According to HSEsol, Cs3AsS3 [P2_13, #198] has a calculated band gap of 3.3 eV.